Calculated properties

Si(100)-(2×1) surface with two H per dimer (one on each atom) versus an amorphous SiO2 surface with 4.1 OH sites per nm², initial uptake of dicarbonyl(methylcyclopentadienyl)(nitrosyl)molybdenum with no inhibitor, precursor partial pressure 10 Pa by transition-state theory on optB88-vdW//r2SCAN+rVV10 (no better than guessing on published processes) (remark: r2SCAN+rVV10 missed its lab check on sticking probabilities; first steps on ideal surfaces, not a film's selectivity; one patch of a glass that a learned potential made; the limits are for a further step that takes 1 s or no time; the slab has a lower form; this approach missed its lab check on selectivity) → lower limit of log10 of the uptake rate on H-terminated Si over that on SiO2 (150 °C) -15.4, upper limit of log10 of the uptake rate on H-terminated Si over that on SiO2 (150 °C) -4.3